Simulation summary

compound & space group & system & method & mean density of states in a window of roughly ±0.4 eV centred on E$_{F}$ [states/eV per atom] \\
\hline
PdNi3GeSi & P3m1 & Zn substituting for Pd, 1 in 6 & GGA-PBEsol & 0.489 \\
PdSn$_{2}$ & Fm$\bar{3}$m & neutral interstitial O (O$_{\mathrm{i}}$), 24-atom supercell & r²SCAN+rVV10 & 0.349 \\
TiV2 & P63/mmc & - & r²SCAN & 1.888 \\
ordered Ta$_{1.5}$Nb$_{0.5}$Mo & P4/mmm & neutral Nb-on-Ta antisite defect (Nb$_{\mathrm{Ta}}$) (8-fold site), 24-atom supercell & r²SCAN & 0.958 \\
Pd3Nb6S17Br & Cm & - & r²SCAN+D3(BJ) & 0.169 \\
ordered TaW0.5Mo0.5P2 & P-6m2, hexagonal & - & r²SCAN & 0.409 \\
HfTa$_{5}$W$_{6}$ & Immm & - & r²SCAN & 0.859 \\
In$_{3}$NAsSb & Imm2 & - & r²SCAN+SOC & 0.165 \\